Calculated properties

We ran ωB97M-V//ωB97X-D3(BJ) on gas-phase negative ion formation via e⁻ + TiF4(CO) → TiF3(CO) + F⁻ (remark: not checked against measurements) and found that its thermochemical threshold energy at 0 K is 2.07 eV. When OsF⁺ formation from gaseous OsF2⁺ by neutral loss of F is calculated with ωB97M-V//ωB97X-D3(BJ) (remark: not checked against measurements), the dissociation energy at 0 K is 4.05 eV. We ran detailed balance with unit sticking on optB88-vdW//rev-vdW-DF2 on SiBr4 adsorbed on Si-terminated ZrSi2(021) (axes c < a < b) (remark: the same calculation in rev-vdW-DF2 missed its lab check on binding energies) and found that its log10 of the desorption rate constant in s⁻¹ (200 °C) is 10.7, its log10 of the desorption rate constant in s⁻¹ (300 °C) is 11.6 and its log10 of the desorption rate constant in s⁻¹ (400 °C) is 12.3. When an In atom (bonded to 6 O; 3.87 Å from the defect) at interstitial H (charge +1; as a hydroxyl; nearest metals Ga at 2.5 Å, Zn at 2.6 Å, Zn at 2.7 Å, In at 2.7 Å and Zn at 3.1 Å) in amorphous InGaZnO4 is calculated with r²SCAN (remark: not checked against measurements; a learned potential made the glass; without the cell's charged background, about 0.2 eV higher per unit of positive charge; with the core hole its sign may differ), the initial-state In 1s binding-energy shift (relative to its element's mean in the defect-free film) is 0.36 eV and the initial-state In 1s binding-energy shift (relative to the same atom without the defect) is 0.00 eV. We ran r²SCAN on an O vacancy with added H near the interface of amorphous Al2O3 on amorphous In3GaZn2O8 (1.3 Å into the amorphous In3GaZn2O8 from interface 1) (remark: one site in one model; a nearby site is lower; a lower state of another sort isn't counted; a lower structure may be missing; the passivant doesn't stay bonded at the defect; includes a wider rearrangement of the stack; not checked against measurements) and found that its binding energy (positive if bound) relative to a free H atom (Fermi level at the VBM of amorphous In3GaZn2O8) is 4.89 eV, its binding energy (positive if bound) relative to a free H atom (Fermi level at mid-gap of amorphous In3GaZn2O8) is 4.30 eV and its binding energy (positive if bound) relative to a free H atom (Fermi level at the CBM of amorphous In3GaZn2O8) is 3.71 eV. We ran r2SCAN+rVV10 on a free-standing (111) film of 5 cation layers cut from polar orthorhombic (Pca21) HfO2 (polar axis c, with 1 × (O replaced by 2 F) on each face per 45 Å² cell) (remark: not checked against measurements; the k-mesh can miss a band edge) and found that its electron affinity (from the bulk band edge, polarization's positive face) is 1.83 eV and its electron affinity (from the bulk band edge, polarization's negative face) is 4.17 eV. We ran HSE06-D3(BJ)//r2SCAN+rVV10 on the etch step (*Si)2(*SiH)SiH + H2O(g) + H2O(g) → (*Si)2(*SiH)Si(OH) + H2(g) + H2O(g) (H2O replacing H, with a second H2O as the proton's relay) on Si(100)-(2×1) slab fully H-capped at the dimers, one H per dimer atom (lateral cell area of 1.18 nm²) (remark: r2SCAN+rVV10 missed its lab check on barriers) and found that its activation barrier (from the adsorbed state) is 1.29 eV, its transition-state energy (relative to the separated reactants) is 0.70 eV, its reverse barrier (from the adsorbed products) is 1.64 eV and its overall barrier (largest rise from any state to a later one, desorption included) is 1.29 eV. When a top Y atom (originally bonded to 5 O) carrying 3 HCOO (the surface has 3 H on its O atoms) on bare bixbyite Y2O3(111) (1.94 nm² cell) is calculated with r2SCAN+rVV10 (remark: a state may be metastable), the Bader charge of the Y atom is 2.19 e, the total Bader charge of the ligands is -2.52 e, the outward displacement of the Y atom is 0.05 Å, the length of the Y atom's shortest bond to the surface is 2.08 Å and the number of the Y atom's remaining bonds to the surface is 3. When the gas-phase reaction [GaH2(OMe)]2 → 2 GaH2(OMe) is calculated with a collision-limit estimate on ωB97M(2)//PBE0-D3(BJ) (remark: not checked against measurements), the log10 of an upper bound on the high-pressure rate constant in s⁻¹ (200 °C) is -1.6, the log10 of an upper bound on the high-pressure rate constant in s⁻¹ (300 °C) is 2.1 and the log10 of an upper bound on the high-pressure rate constant in s⁻¹ (400 °C) is 4.6. We ran PBEsol on r2SCAN+rVV10 geometries on rutile-structured TiO2 ((001)-oriented film at 25% of the full misfit strain on RhO2, P42/mnm symmetry, axes of the ideal rutile cell, a ≤ b) (remark: not checked against measurements) and found that its mean Born effective charge of Ti along a is 6.36 e, its mean Born effective charge of Ti along b is 6.36 e, its mean Born effective charge of Ti along c is 7.61 e, its mean Born effective charge of O along a is -3.18 e, its mean Born effective charge of O along b is -3.18 e and its mean Born effective charge of O along c is -3.81 e. When perovskite SrTiO3 ((111) film at -1% biaxial strain, space group P1, pseudocubic axes a ≤ b ≤ c) is calculated with GGA-PBEsol (remark: the same calculation in PBEsol on the r2SCAN+rVV10 structure missed its lab check; its symmetry isn't settled), the optical permittivity along a is 6.24, the optical permittivity along b is 6.24 and the optical permittivity along c is 6.29. When Au3 Cd1 (#221) is calculated with RPBE + Boltzmann transport (remark: the same calculation in r2SCAN missed its lab check), the electron mean free path at 295 K, as ρλ over the phonon-limited resistivity is 12.6 nm and the current-weighted electron mean free path at 295 K is 13.0 nm. When Ag on Te's site in free-standing monolayer 2H-MoTe2 is calculated with HSE (remark: such values missed their lab check), the transition level above valence band (+1/0) is 0.40 eV, the transition level below conduction band (+1/0) is 1.17 eV, the transition level relative to the vacuum level (+1/0) is -4.82 eV, the transition level above valence band (0/-1) is 1.01 eV, the transition level below conduction band (0/-1) is 0.56 eV and the transition level relative to the vacuum level (0/-1) is -4.21 eV. We ran r²SCAN on P on N's site next to interstitial F in wurtzite GaN (P63mc) (charge +3) (remark: such values missed their lab check) and found that its initial-state N 1s binding-energy shift from the perfect crystal (one atom 2.2 Å from the defect's centre) is 2.22 eV, its initial-state N 1s binding-energy shift from the perfect crystal (one atom 2.9 Å from the defect's centre) is 1.51 eV, its initial-state N 1s binding-energy shift from the perfect crystal (one atom 3.0 Å from the defect's centre) is 0.94 eV, its initial-state N 1s binding-energy shift from the perfect crystal (one atom 3.3 Å from the defect's centre) is 1.19 eV, its initial-state N 1s binding-energy shift from the perfect crystal (one atom 3.4 Å from the defect's centre) is 1.00 eV and its initial-state N 1s binding-energy shift from the perfect crystal (one atom 3.6 Å from the defect's centre) is 1.21 eV. When an In atom (bonded to 5 O; 2.83 Å from the defect) at interstitial H (charge -1; as H on metal; nearest metals Zn at 1.7 Å, In at 1.9 Å, In at 2.8 Å, Zn at 3.0 Å and Zn at 3.2 Å) in a-In–Ga–Zn–O with cation ratio In:Ga:Zn = 3:1:2 is calculated with r²SCAN (remark: such values missed their lab check, which had only other elements; a learned potential made the glass; usually not the lowest form at this charge; includes a lasting rearrangement of the glass; the sign means little, as η is near 1), the quadrupole coupling C_Q of ¹¹⁵In is 127 MHz and the field-gradient asymmetry η is 0.93. When O diffusion into the Si-terminated C54-TiSi2(111) surface (axes a < b < c, 1.5 O atoms/nm², from its most stable site on the surface to that up to 2.15 Å deep) is calculated with BEEF-vdW on rescaled rev-vdW-DF2 geometries (remark: not checked against measurements; the clean surface is partly reconstructed), the overall barrier (without zero-point energy) is 2.05 eV. We ran LAK on r2SCAN geometries on an O atom (bonded to 3 Ga; 3.01 Å from the defect) at interstitial H (charge -1; as H on metal; nearest metals Zn at 1.7 Å, Ga at 1.9 Å, Ga at 2.5 Å, Ga at 2.8 Å and Zn at 3.1 Å) in a-In–Ga–Zn–O with cation ratio In:Ga:Zn = 1:2:1 (remark: such values missed their lab check; a learned potential made the glass; usually not the lowest form at this charge; includes a lasting rearrangement of the glass) and found that its quadrupole coupling C_Q of ¹⁷O is 5.52 MHz. We ran B3LYP-D4/C-PCM with no outer waters on [CuO(H2O)4]⁺ in aqueous solution (square pyramidal, triplet) and found that its bond length from Cu to oxo is 1.853 Å, its shortest bond length from Cu to water is 2.031 Å and its longest bond length from Cu to water is 2.269 Å. We ran r²SCAN on a Ga atom (bonded to 4 O; 3.23 Å from the defect) at interstitial H (charge -1; as H on metal; nearest metals In at 1.9 Å, In at 1.9 Å, Ga at 2.7 Å, Zn at 3.0 Å and Zn at 3.0 Å) in a-In–Ga–Zn–O with cation ratio In:Ga:Zn = 3:1:1 (remark: not checked against measurements; a learned potential made the glass; usually not the lowest form at this charge; includes a lasting rearrangement of the glass; without the cell's charged background, about 0.2 eV higher per unit of positive charge; with the core hole its sign may differ) and found that its initial-state Ga 1s binding-energy shift (relative to its element's mean in the defect-free film) is 0.15 eV and its initial-state Ga 1s binding-energy shift (relative to the same atom without the defect) is -0.32 eV. We ran HSE06-D3//r2SCAN+rVV10 on acetic acid adsorbed on amorphous SiO2 with 4.1 F per nm² (non-dissociative adsorption, θ = 0.69 nm⁻²) (remark: not checked against measurements; one small patch, and a learned potential made the glass; the surface is metastable, as it has a lower form) and found that its adsorption energy (negative if bound) is -0.57 eV. When a-Ga2O3:H_i (site-averaged) is calculated with r2SCAN + transition-state theory (remark: a learned potential made the glass; not checked against measurements), the log10 of the lowest-barrier hop's rate per second (charge +1, the proton moves to another O, at 100 °C) is 4.8, the log10 of the lowest-barrier hop's rate per second (charge +1, the proton moves to another O, at 250 °C) is 7.2 and the log10 of the lowest-barrier hop's rate per second (charge +1, the proton moves to another O, at 400 °C) is 8.5. When a silicon-on-nitrogen antisite (Si(N)) in beta-silicon nitride (#176) (charge 0, spin 1/2, on the N site with 3 Si at a mean 1.73 Å, about C3h symmetry, nucleus: Si with 3 N at 1.72 to 1.73 Å and 1 Si at 2.12 Å, 2.12 Å from the atom with the most spin, mean of 3 alike) is calculated with PBEsol on HSE06 geometries (remark: this charge is never the stable one; the isotropic part lacks core polarization), the isotropic ²⁹Si hyperfine coupling a is 25.6 MHz and the axial ²⁹Si hyperfine coupling b (A∥ = a + 2b) is 1.58 MHz. When gallium-site platinum (Pt(Ga)) in ZB gallium arsenide (total magnetization (μB): 0 for q = -1, 1 for q = -2) is calculated with r²SCAN (remark: the spin is unsure; this method missed its lab check), the transition level above valence band (-1/-2) is 0.95 eV and the transition level below conduction band (-1/-2) is 0.01 eV. We ran r²SCAN on the Mo/Mo via interface, bcc (110) on both sides, with 7.1 F atoms/nm² at the interface (stacking from bottom to top, close-packed rows parallel) (remark: an idealized interface) and found that its mean Bader charge of the interlayer's F atoms is -0.77 e and its shortest F-Mo distance is 2.08 Å. We ran B3LYP-D4/C-PCM on the intermediate in the aqueous cleavage of the Si-H bond of Si(AsH2)(SiH3)(OH)-H (a cluster model of silicon with arsenic) by HF2⁻ (3 further explicit waters, etchant at 1 mol/L, associative path; at this point: adduct) and found that its Si-H distance (bond to the leaving group) is 1.491 Å, its Si-F distance (new bond) is 1.811 Å and its angle between the new bond and the bond to the leaving group is 89 degrees. When the protolysis reaction MoCl4(g) + CH3CH(CH3)OH(g) → Mo(CH3CH(CH3)O)Cl3(g) + HCl(g) is calculated with PW6B95-D3(BJ)//ωB97X-D3(BJ) (remark: the same calculation in ωB97M-V missed its lab check on activation energies; the saddle lies below the separated products), the activation enthalpy at 298 K (from separated reactants, triplet path) is -6.9 kJ/mol. When Si–Ge bond oxidation in SiH3-GeH3 (SiGe cluster model) by aqueous H2O2 (stepwise oxidation mechanism, 3 additional explicit waters, etchant concentration 1 mol/L) is calculated with ωB97M-V/SMD//B3LYP-D4 (remark: this method missed its lab check; in ωB97M-V/SMD it lies below a neighboring minimum, so is no barrier from that side), the Gibbs energy of the first transition state relative to the separated reactants (Si-O forms and 2 H transfers, 25 °C) is 101.7 kJ/mol. When acac adsorbed on Al-terminated θ-CuAl2(001) precovered with 10.9 O per nm² (1.46 nm² cell, acac: acetylacetonate) is calculated with rev-vdW-DF2 (remark: the surface itself rearranges; the layer has a lower arrangement that the search missed; may include a further rebuilding of the surface), the shortest bond from adsorbate O to surface Al is 1.79 Å, the longest C-C bond length within the adsorbate is 1.50 Å and the longest C-O bond length within the adsorbate is 1.30 Å. We ran r²SCAN on the Σ53 (6-41)[11-2] symmetric tilt grain boundary in rock-salt TiN (remark: not checked against measurements) and found that its grain boundary energy is 2.409 J/m² and its excess volume per area is 0.53 Å. We ran ωB97M(2)//PBE0-D3(BJ) on the gas-phase reaction SO2Cl2 → SO2Cl + Cl (remark: not checked against measurements) and found that its bond dissociation enthalpy at 298 K is 249.0 kJ/mol. We ran transition-state theory on optB88-vdW//r2SCAN+rVV10 on bis(ethylcyclopentadienyl)ruthenium adsorbed on a full inhibitor layer of acetylacetone (enol) (bound by Hacac → C5H7O2* + ½ H2; 2.5 per nm²), less one molecule per cell, on clean Ru(0001) surface (lateral cell area: 1.57 nm²) (remark: not checked against measurements; with estimated vibrations) and found that its Arrhenius activation energy of molecular desorption (250 °C) is 1.10 eV, its log10 of the rate constant of molecular desorption in s⁻¹ (150 °C) is 5.2, its log10 of the rate constant of molecular desorption in s⁻¹ (250 °C) is 7.7 and its log10 of the rate constant of molecular desorption in s⁻¹ (350 °C) is 9.4. We ran r²SCAN on a Ga atom (bonded to 5 O; 3.69 Å from the defect) at an O vacancy holding one H (charge +1; as H on metal; the missing O was bonded to 3 Ga; nearest metals Ga at 2.0 Å, Ga at 2.2 Å, Ga at 2.7 Å, Ga at 3.0 Å and Ga at 3.3 Å) in amorphous In-Ga oxide (In:Ga = 1:5) (remark: not checked against measurements; a learned potential made the glass; includes a lasting rearrangement of the glass; without the cell's charged background, about 0.2 eV higher per unit of positive charge; with the core hole its sign may differ) and found that its initial-state Ga 1s binding-energy shift (relative to its element's mean in the defect-free film) is 0.13 eV and its initial-state Ga 1s binding-energy shift (relative to the same atom without the defect) is 0.17 eV.